Computed values

DD-PBE0 on HSE06 geometries predicts that a H interstitial defect paired with an Al-for-Ti substitution (H_i–Al_Ti) in antiferrodistortive STO (charge +1, spin 1/2, about C1 symmetry, nucleus: Sr with 1 H at 2.44 Å and 11 O at 2.54 to 2.87 Å, 2.85 Å from the atom with the most spin) (remark: some of the distortion may be the host's own; the isotropic part lacks core polarization) has a strontium-87 Fermi-contact hyperfine coupling of 4.38 MHz and a ⁸⁷Sr anisotropic hyperfine coupling b (A∥ = a + 2b) of 0.32 MHz.